Calculated properties

r²SCAN predicts that Ga3IrTb in Pnma has an E_f of -0.73 eV/atom.
r2SCAN+rVV10 gives GdIn5Ru in P4/mmm a mean atomic volume of 22.7 A^3/atom.
r2SCAN+rVV10 predicts that AlCsTe2 in I4/mcm has a net magnetic moment μ of 0.00 Bohr magnetons per atom.
r²SCAN gives GaMg2Pt2 (112) in Immm a work function φ of 4.21 eV.
r2SCAN+rVV10 gives ordered Mg0.75Cd0.25Se (010) in Pmn21 a valence band maximum below the vacuum level of 6.44 eV.
r2SCAN+rVV10 gives EuSbO4 in P21/c an elastic shear modulus of 71 GPa and an E of 185 GPa.
r²SCAN predicts that IrMo16Ni31 in Fmm2 has a density ρ of 10.13 g cm⁻³, an energy above the lowest-energy combination of other phases of 12 meV/atom, a cohesive energy of the solid of 5.08 eV/atom and a Fermi-level density of states of 0.69 per eV per atom.
r2SCAN+rVV10 gives Hf3N8Sc5 in R-3m a net magnetic moment μ of 0.00 Bohr magnetons per atom.
r2SCAN, against HSE06's band edges gives Zn at an interstitial site in BaO9Si4 in P321 a donor ionisation energy (EC − ED) of 2.20 eV and an ionisation energy of the defect's deepest level with respect to the closer band edge of 2.20 eV.
r2SCAN+rVV10 predicts that GeSe2Sr in Pmc21 has a net magnetic moment μ of 0.00 Bohr magnetons per atom.
r²SCAN gives InS3Sc in Cmc21 a mean atomic volume of 24.1 A^3/atom.
r²SCAN gives ReSiTa in Ima2 a H adsorption energy (r2SCAN) of -1.08 eV.
r²SCAN gives C3Hf2Mo in P-3m1 a density ρ of 11.59 g cm⁻³, an energy above the lowest-energy combination of other phases of 79 meV/atom, a cohesive energy of the solid of 7.61 eV/atom and a Fermi-level density of states of 0.21 per eV per atom.
r2SCAN+rVV10 predicts that Br6CsV2 in P-31m has an E_f of -1.40 eV/atom.
the study of adsorption in HSE06+D4 (starting from r2SCAN's structures) predicts that the (110) surface of chalcopyrite ZnGeP2 in I-42d has an adsorption energy E_ads of CO calculated using HSE06 with the D4 dispersion correction of -0.42 eV.
HSE gives Cs2RbAs2Cl9 in P-3m1 a theoretical min. direct gap of 3.16 eV.
r²SCAN predicts that AlGaNiO4 in P4122 has a theoretical min. direct gap of 2.67 eV.
the study of doping limits (r2SCAN, against HSE06's band edges) predicts that CdSe3Zn2 in Cc has an n-type Fermi-level pinning position below the conduction band edge of -0.44 eV, an EF − EV at the p-type doping limit of -0.33 eV and a min(n-type doping limit below CBM, p-type doping limit above VBM) of -0.44 eV.
r²SCAN predicts that ErGeRh (101) in Pnma has a work function φ of 3.11 eV.
HSEsol gives H3La2Sb in P-3m1 a theoretical energy band gap of 1.10 eV.
r²SCAN gives CrPd6Te2 (001) in I-4m2 a γ_surf of 0.12 J/m2.
r2SCAN+rVV10 predicts that As2K4Zn (10-17) in R-3m has a γ_surf of 0.33 J/m2.
r2SCAN+rVV10 predicts that inverse perovskite InNSc3 has an E_f of -1.31 eV/atom.
HSE gives N3NaSi2 in Cmc21 a net magnetic moment μ of 0.00 Bohr magnetons per atom.